First-principles data

[DFT (r2SCAN)] Pt2ZrIn (Fm-3m), (211) surface: electron work function = 4.06 eV
[r2SCAN+rVV10] HfNCl (R-3m): ρ = 7.46 g/cm^3, ΔE vs. competing phases = -159 meV/atom, atomisation energy per atom = 6.46 eV per atom
[Quantum ESPRESSO (PBE, equivalent core)] HO–Si–O–Si(NH)–OH surface dimer under −1% strain: Si 2p CLS (right atom) = 2.13 eV
[our DFT code (PBEsol)] Si: silicon with 1 P and 2 Sb added, and 4 Si removed, in charge state +2, structure 358f78: total energy change from the initial state = -0.34 eV
[RPBE] Sr2Sb (I4/mmm), (110) surface: RPBE molecular adsorption energy of NH₃ = -0.69 eV
[DFT (r2SCAN)] KBiTe₂ (R3̄m, No. 166): magnetic moment per atom = 0.00 μ_B/atom
[r2SCAN+rVV10, against HSE06's band edges] Tl₂Cd₃Cl₈ (R3̄m, No. 166), indium-for-cadmium substitution (In_Cd): donor ionisation energy (Ec − Ed) = 1.78 eV, acceptor ionisation energy (EA − EV) = 2.83 eV, depth of the deepest CTL from the closest band edge = 1.78 eV
[hybrid DFT (HSE06)] caesium hydroxide (Pnma, No. 62): computed band gap Eg = 5.43 eV